Computed values

dielectric-dependent PBE0 gives amorphous B0.9Ga0.1O1.5 on 4H-SiC (remark: a learned potential made the glass) a calculated electronic band gap of the insulating layer of 9.458 eV.

dielectric-dependent PBE0 gives a-Hf₀.₉Si₀.₁O₂ deposited on 1L MoSe₂ (remark: a learned potential made the glass; this method failed its lab check) a calculated electronic band gap of the insulating layer of 6.480 eV.